Relaxed structures from a DFT study of Bi on P's site at the In core of the 30° Shockley partial in InP (F-43m)

They can include metastable forms and reference structures, such as a clean host or a free molecule. Learned potentials proposed many of the starting structures, and made any amorphous part.

The defect in the dipole's cell (BiIn288P287, charge -2), relaxed in r2SCAN:
576
Lattice="22.3452 -20.4671 0.9988 21.172 20.4671 -0.9253 0 0 16.707" pbc="T T T"
P 13.006 9.781 -0.406
In 27.544 7.227 -0.257
P 27.511 9.782 -0.256
In 15.432 10.627 -0.273
In 29.907 10.645 -0.339
P 17.894 6.388 -0.228
P 25.14 6.377 -0.198
In 20.31 7.228 -0.193
P 20.284 9.784 -0.205
In 22.696 10.632 -0.201
P 15.474 13.192 -0.245
P 22.7 13.188 -0.158
In 17.896 14.049 -0.166
In 25.105 14.04 -0.195
P 17.982 16.607 -0.066
P 25.136 16.594 -0.107
In 15.854 0.439 0.032
In 20.403 17.472 -0.047
P 13.517 -0.482 0.138
In 27.98 -2.969 0.225
Bi 33.014 -3.696 0.278
In 13.546 -3.034 0.293
In 11.176 -6.564 0.487
In 32.949 -6.527 0.49
P 11.224 -4.05 0.498
P 8.737 -7.282 0.624
In 6.352 -3.001 0.745
In 35.674 -2.847 0.908
P 6.396 -0.44 0.881
In 4.064 0.472 1
P 42.971 -0.436 1.107
In 40.579 0.43 1.175
P 4.404 3.006 1.247
P 35.684 -0.326 1.308
In 6.86 3.831 1.308
P 6.919 6.388 1.419
In 35.927 3.887 1.522
P 9.973 -0.638 1.647
P 35.967 6.439 1.56
In 9.36 7.201 1.617
P 11.89 2.921 1.717
P 33.524 3.117 1.688
In 31.144 7.29 1.702
P 31.129 9.835 1.732
In 11.806 10.633 1.686
In 14.301 3.819 1.843
P 14.245 6.377 1.762
P 28.758 6.397 1.825
P 16.654 9.786 1.826
In 26.309 10.633 1.839
In 28.819 3.839 1.884
P 21.523 6.379 1.902
In 16.666 7.227 1.851
In 23.932 7.227 1.89
P 23.903 9.783 1.884
In 19.073 10.634 1.882
P 19.095 13.193 1.925
P 26.305 13.187 1.879
In 21.509 14.048 1.941
P 31.238 -0.404 1.999
P 19.183 2.976 1.952
P 26.422 2.975 1.952
In 21.593 3.824 1.965
P 21.578 16.605 2.038
In 23.986 17.473 2.008
P 24.167 -0.438 2.103
In 12.244 0.412 2.143
In 19.342 0.427 2.129
In 26.565 0.421 2.068
P 16.945 -0.429 2.181
P 19.529 -17.476 2.301
In 21.937 -16.616 2.253
P 22.004 -14.058 2.336
In 24.42 -13.209 2.341
In 21.99 -6.391 2.336
P 21.917 -3.837 2.257
In 17.097 -2.981 2.295
In 24.328 -2.99 2.262
In 33.515 0.647 2.343
In 17.198 -13.191 2.399
P 17.199 -10.637 2.426
P 24.44 -10.649 2.37
In 19.607 -9.792 2.375
In 26.861 -9.805 2.414
P 19.58 -7.238 2.355
P 26.851 -7.245 2.38
In 14.751 -6.405 2.447
P 14.706 -3.851 2.406
P 29.171 -3.832 2.371
In 29.277 -6.392 2.458
In 9.964 -3.099 2.484
In 31.556 -2.894 2.529
P 31.725 -10.691 2.559
In 12.374 -9.817 2.568
P 12.356 -7.268 2.611
P 34.18 -7.269 2.635
In 7.533 -6.433 2.72
In 36.607 -6.412 2.832
P 7.562 -3.884 2.783
In 7.828 0.429 2.815
P 36.735 -3.851 2.992
In 39.163 -3.005 3.058
P 2.98 -0.435 3.109
In 0.593 0.441 3.168
P 39.394 -0.451 3.254
In 37.017 0.415 3.381
P 8.133 2.93 3.38
P 37.108 2.99 3.584
In 10.592 3.722 3.748
P 10.584 6.307 3.727
In 34.773 7.272 3.665
In 32.38 3.989 3.8
P 32.344 6.518 3.793
In 13.005 7.195 3.84
P 13.018 9.765 3.789
In 29.923 10.661 3.831
In 27.55 7.246 3.914
P 27.521 9.8 3.918
In 15.436 10.633 3.909
P 15.462 13.197 3.939
P 15.525 2.968 3.969
P 30.023 3.006 3.97
In 17.949 3.817 4.024
In 25.212 3.828 4.032
P 17.887 6.375 3.95
P 25.148 6.384 3.975
In 20.304 7.224 3.984
P 20.286 9.783 3.971
In 22.699 10.636 3.975
P 22.717 13.195 4.017
In 17.887 14.039 4.02
In 25.125 14.056 3.982
In 30.1 0.436 4.116
P 22.811 2.973 4.059
P 17.982 16.595 4.147
P 25.196 16.616 4.068
In 20.393 17.468 4.144
P 20.576 -0.437 4.203
P 27.721 -0.439 4.195
In 15.655 0.423 4.231
In 22.967 0.422 4.183
P 23.13 -17.469 4.34
In 25.552 -16.608 4.342
In 20.71 -2.988 4.341
In 18.328 -16.614 4.402
P 25.628 -14.05 4.434
In 20.799 -13.203 4.43
P 23.202 -7.241 4.432
In 18.375 -6.395 4.447
P 18.312 -3.842 4.376
P 25.529 -3.844 4.38
In 27.938 -2.985 4.43
P 13.219 -0.438 4.365
P 18.391 -14.055 4.476
In 28.055 -13.205 4.498
P 20.81 -10.645 4.462
P 28.09 -10.641 4.512
In 16 -9.798 4.527
In 23.225 -9.798 4.455
P 15.973 -7.249 4.518
In 25.621 -6.399 4.457
In 13.476 -2.985 4.472
P 13.6 -10.653 4.623
In 30.52 -9.792 4.624
P 30.531 -7.215 4.564
P 32.992 -3.721 4.581
In 11.113 -6.356 4.672
In 32.951 -6.308 4.662
P 11.059 -3.768 4.692
P 8.732 -7.255 4.798
In 6.438 -2.995 4.914
In 35.463 -2.952 5.044
P 6.739 -0.438 5.008
In 4.299 0.433 5.143
In 33.597 0.654 5.14
P 42.897 -0.439 5.302
In 40.51 0.435 5.385
P 4.444 2.988 5.414
P 35.852 -0.453 5.493
In 6.885 3.821 5.463
P 6.934 6.385 5.581
In 35.951 3.906 5.688
P 35.975 6.452 5.745
In 9.367 7.211 5.783
In 11.797 10.675 5.84
P 11.842 2.882 5.923
P 33.564 3.109 5.859
P 14.235 6.351 5.949
In 31.136 7.302 5.898
P 31.126 9.844 5.912
In 14.272 3.786 6.036
In 28.799 3.857 6.033
P 28.749 6.412 6.001
In 16.658 7.215 6.028
P 16.654 9.777 6.003
In 26.307 10.628 6.014
P 19.188 2.975 6.124
P 26.409 2.981 6.127
In 21.596 3.824 6.138
P 21.525 6.378 6.075
In 23.934 7.225 6.063
P 23.902 9.78 6.058
In 19.074 10.625 6.06
P 19.101 13.184 6.101
P 26.3 13.18 6.06
In 21.513 14.045 6.113
P 31.46 -0.371 6.171
P 21.592 16.603 6.21
In 23.997 17.483 6.168
P 16.963 -0.44 6.276
P 24.137 -0.44 6.297
In 19.354 0.426 6.263
In 26.524 0.427 6.265
In 21.926 -16.61 6.434
P 21.906 -3.839 6.447
In 17.093 -2.99 6.449
P 19.517 -17.473 6.482
P 22.001 -14.052 6.514
In 24.416 -13.195 6.519
P 24.445 -10.637 6.545
P 19.577 -7.237 6.541
In 21.988 -6.393 6.518
P 14.704 -3.859 6.532
P 29.249 -3.804 6.521
In 24.313 -2.99 6.452
In 17.206 -13.186 6.578
P 17.201 -10.634 6.612
In 19.609 -9.791 6.556
In 26.869 -9.791 6.592
P 26.863 -7.229 6.556
In 14.755 -6.412 6.604
In 29.288 -6.367 6.631
In 31.676 -2.898 6.586
In 12.095 0.396 6.56
P 31.729 -10.679 6.731
In 12.373 -9.822 6.703
P 12.357 -7.275 6.699
P 34.164 -7.216 6.777
In 7.529 -6.447 6.908
In 9.93 -3.093 6.918
In 36.596 -6.398 7.023
P 7.533 -3.903 7.003
P 36.654 -3.838 7.145
In 39.094 -2.99 7.221
P 3.011 -0.422 7.198
In 7.685 0.452 7.237
In 0.617 0.441 7.288
P 39.317 -0.436 7.47
In 36.925 0.458 7.619
P 8.09 2.971 7.579
P 9.931 -0.628 7.752
P 37.1 3.014 7.768
In 34.757 7.287 7.843
In 10.564 3.746 7.939
In 32.359 3.909 7.947
P 10.575 6.327 7.903
P 13.008 9.791 7.947
P 32.349 6.463 7.959
In 12.997 7.217 8.008
In 29.907 10.647 8.013
P 15.56 2.966 8.141
P 29.99 3.016 8.121
P 17.897 6.385 8.126
In 27.538 7.237 8.095
P 20.289 9.781 8.149
P 27.509 9.789 8.098
In 15.435 10.635 8.081
P 15.468 13.198 8.111
In 30.167 0.468 8.196
P 22.803 2.973 8.24
In 17.967 3.833 8.197
In 25.206 3.828 8.212
P 25.137 6.382 8.155
In 20.313 7.226 8.161
In 22.7 10.629 8.152
P 22.705 13.185 8.195
In 17.893 14.045 8.188
In 25.108 14.039 8.159
P 25.145 16.592 8.246
P 27.774 -0.425 8.332
P 17.972 16.603 8.288
In 20.395 17.473 8.307
P 20.524 -0.431 8.387
In 15.856 0.435 8.386
In 22.924 0.42 8.368
P 23.139 -17.47 8.506
In 25.562 -16.609 8.501
P 25.562 -3.833 8.543
In 20.682 -2.983 8.518
P 13.519 -0.483 8.492
In 18.331 -16.615 8.587
P 25.632 -14.052 8.599
In 20.8 -13.202 8.611
P 20.817 -10.644 8.639
In 23.231 -9.795 8.633
P 23.211 -7.238 8.608
In 18.358 -6.39 8.625
In 25.629 -6.39 8.632
P 18.281 -3.835 8.555
In 13.547 -3.034 8.646
In 27.981 -2.972 8.574
P 18.392 -14.055 8.656
In 28.063 -13.216 8.665
P 28.092 -10.649 8.686
In 15.982 -9.794 8.704
P 15.951 -7.239 8.699
P 30.528 -7.218 8.738
P 32.984 -3.737 8.707
P 13.571 -10.625 8.801
In 30.519 -9.794 8.801
In 11.177 -6.564 8.84
In 32.952 -6.318 8.837
P 11.225 -4.05 8.851
P 8.738 -7.28 8.977
In 6.358 -3.001 9.098
In 35.421 -2.924 9.219
P 6.398 -0.44 9.234
In 4.067 0.475 9.354
P 42.965 -0.435 9.462
In 40.57 0.427 9.531
P 35.623 -0.39 9.644
P 4.408 3.009 9.6
In 6.862 3.837 9.661
P 6.923 6.395 9.771
In 35.923 3.89 9.875
P 35.966 6.441 9.913
P 9.974 -0.638 10
P 33.517 3.134 10.036
In 9.363 7.21 9.968
In 11.798 10.675 10.015
P 11.891 2.92 10.069
P 14.249 6.371 10.108
In 31.142 7.293 10.054
P 31.128 9.838 10.085
In 14.303 3.815 10.194
In 28.809 3.851 10.224
P 28.753 6.407 10.174
In 16.669 7.227 10.203
In 23.933 7.228 10.246
P 16.657 9.786 10.177
P 23.904 9.783 10.239
In 19.076 10.631 10.234
In 26.309 10.634 10.196
P 26.306 13.188 10.234
P 31.252 -0.437 10.312
P 19.182 2.976 10.307
P 26.416 2.98 10.301
In 21.592 3.824 10.321
P 21.523 6.379 10.258
P 19.098 13.189 10.275
In 21.511 14.045 10.292
In 26.554 0.426 10.406
P 21.586 16.603 10.381
In 23.992 17.473 10.356
P 16.945 -0.43 10.536
P 24.158 -0.436 10.451
In 12.246 0.411 10.497
In 19.341 0.427 10.484
In 21.936 -16.615 10.607
P 21.906 -3.838 10.606
In 24.312 -2.988 10.603
P 19.53 -17.48 10.657
P 22.005 -14.058 10.69
In 24.422 -13.207 10.694
P 24.443 -10.648 10.723
In 19.606 -9.793 10.727
P 19.577 -7.239 10.708
P 26.852 -7.242 10.732
In 21.988 -6.392 10.688
P 29.218 -3.828 10.692
In 17.096 -2.981 10.651
In 31.641 -2.942 10.699
In 33.502 0.665 10.672
In 17.197 -13.191 10.752
P 17.198 -10.638 10.78
In 26.866 -9.803 10.766
In 14.751 -6.405 10.801
In 29.274 -6.386 10.804
P 14.705 -3.851 10.76
In 9.967 -3.1 10.839
P 31.728 -10.679 10.91
In 12.372 -9.814 10.921
P 12.355 -7.266 10.964
P 34.165 -7.214 10.954
In 7.535 -6.433 11.074
P 7.564 -3.884 11.137
In 36.599 -6.394 11.188
In 7.829 0.43 11.168
P 36.659 -3.832 11.295
In 39.109 -3.006 11.381
P 2.981 -0.435 11.46
In 0.594 0.441 11.519
P 39.369 -0.455 11.602
In 36.976 0.376 11.718
P 8.133 2.931 11.731
P 37.095 2.963 11.928
In 34.771 7.276 12.018
In 10.592 3.722 12.1
P 10.584 6.307 12.076
P 32.341 6.523 12.146
P 13.02 9.762 12.104
In 32.374 3.996 12.151
In 13.006 7.194 12.178
In 29.924 10.66 12.187
P 15.526 2.968 12.323
P 30.017 3.008 12.297
P 17.887 6.375 12.304
P 25.148 6.384 12.331
In 20.304 7.224 12.34
In 27.551 7.244 12.27
P 20.286 9.783 12.326
P 27.522 9.799 12.274
In 15.434 10.637 12.255
In 22.699 10.636 12.331
P 15.461 13.202 12.286
In 25.125 14.056 12.336
In 30.081 0.44 12.409
P 22.812 2.973 12.414
In 17.95 3.817 12.379
In 25.212 3.828 12.386
P 22.717 13.195 12.371
In 17.887 14.04 12.365
P 25.196 16.616 12.42
P 27.708 -0.44 12.527
In 22.967 0.422 12.536
P 17.984 16.597 12.452
In 20.394 17.468 12.476
P 20.576 -0.437 12.558
In 15.656 0.423 12.586
P 23.132 -17.469 12.692
In 25.553 -16.608 12.695
P 18.312 -3.842 12.731
P 25.518 -3.849 12.709
In 20.71 -2.988 12.696
In 27.921 -2.988 12.728
P 13.22 -0.438 12.719
In 18.314 -16.626 12.752
P 18.385 -14.064 12.827
P 25.628 -14.051 12.786
In 20.793 -13.208 12.783
P 20.807 -10.649 12.814
In 23.222 -9.801 12.807
P 23.199 -7.244 12.784
In 18.375 -6.395 12.801
In 25.618 -6.404 12.808
P 32.989 -3.718 12.82
In 13.476 -2.985 12.827
In 28.055 -13.207 12.851
P 28.09 -10.643 12.866
In 16 -9.798 12.88
P 15.973 -7.248 12.872
P 30.53 -7.219 12.91
P 13.599 -10.65 12.976
In 30.521 -9.796 12.98
In 11.113 -6.356 13.027
In 32.948 -6.307 13.011
P 11.06 -3.768 13.047
P 8.732 -7.255 13.153
In 6.439 -2.996 13.267
In 35.454 -2.953 13.398
P 6.74 -0.439 13.36
In 4.298 0.431 13.495
In 33.585 0.668 13.467
P 42.891 -0.44 13.647
In 40.503 0.433 13.728
P 4.443 2.985 13.766
In 6.884 3.815 13.815
P 35.828 -0.453 13.856
P 6.931 6.378 13.934
In 35.948 3.906 14.028
P 35.974 6.453 14.094
In 9.365 7.201 14.134
P 33.56 3.115 14.21
In 11.811 10.633 14.168
P 11.841 2.883 14.275
P 14.232 6.354 14.296
In 31.137 7.3 14.255
P 31.126 9.842 14.268
In 14.271 3.789 14.387
In 28.807 3.842 14.382
P 21.525 6.378 14.431
P 28.752 6.401 14.353
In 16.655 7.216 14.379
In 23.934 7.224 14.419
P 16.65 9.779 14.351
P 23.901 9.78 14.414
In 19.07 10.629 14.411
In 26.307 10.627 14.371
P 19.098 13.189 14.45
P 26.299 13.179 14.416
P 31.413 -0.298 14.478
P 19.189 2.976 14.479
P 26.413 2.976 14.479
In 21.598 3.823 14.494
In 21.511 14.048 14.464
In 23.993 17.482 14.518
P 16.965 -0.438 14.632
P 24.14 -0.443 14.648
In 19.357 0.426 14.619
In 26.528 0.422 14.611
P 21.585 16.606 14.553
In 31.52 -2.817 14.68
P 19.513 -17.475 14.829
In 21.923 -16.612 14.783
P 21.913 -3.839 14.798
P 29.17 -3.819 14.832
In 17.096 -2.988 14.806
In 24.323 -2.993 14.799
P 21.997 -14.055 14.866
In 17.206 -13.186 14.929
In 24.412 -13.199 14.871
P 24.439 -10.641 14.898
In 19.609 -9.792 14.909
In 26.862 -9.799 14.944
P 19.578 -7.237 14.894
P 26.857 -7.237 14.908
In 21.989 -6.393 14.871
P 14.706 -3.859 14.888
In 12.094 0.396 14.913
P 17.201 -10.634 14.965
In 14.756 -6.411 14.958
In 29.285 -6.385 14.975
P 31.728 -10.692 15.084
In 12.373 -9.822 15.058
P 12.357 -7.275 15.054
P 34.183 -7.271 15.098
In 7.527 -6.448 15.263
In 9.928 -3.094 15.273
In 36.601 -6.399 15.378
P 7.531 -3.903 15.358
P 36.718 -3.837 15.471
In 39.144 -2.994 15.542
P 3.009 -0.423 15.549
In 0.614 0.438 15.636
In 7.683 0.45 15.591
P 39.327 -0.438 15.818
P 8.088 2.968 15.933
In 36.946 0.483 15.954
P 9.931 -0.628 16.105
P 37.105 3.033 16.11
In 34.759 7.284 16.196
In 10.562 3.742 16.292
In 32.364 3.902 16.308
P 10.574 6.322 16.257
P 32.351 6.457 16.315
In 12.997 7.209 16.362
P 15.556 2.971 16.495
P 29.993 3.012 16.48
In 30.157 0.462 16.566
P 22.809 2.97 16.594
In 17.966 3.835 16.55
In 25.213 3.822 16.567
P 20.53 -0.432 16.742
P 27.768 -0.426 16.688
In 22.933 0.416 16.724
P 23.133 -17.474 16.856
In 18.337 -16.607 16.936
In 25.556 -16.618 16.854
P 18.288 -3.834 16.909
P 25.562 -3.835 16.898
In 20.692 -2.984 16.873
P 25.622 -14.063 16.952
P 18.394 -14.049 17.008
In 20.802 -13.2 16.964
In 28.052 -13.237 17.018
P 28.068 -10.676 17.04
P 20.817 -10.643 16.992
In 23.23 -9.795 16.987
P 23.211 -7.238 16.962
In 18.359 -6.39 16.979
In 25.63 -6.393 16.987
In 15.983 -9.794 17.058
P 30.49 -7.275 17.092
P 15.953 -7.239 17.052
P 13.572 -10.628 17.155
In 30.493 -9.839 17.154
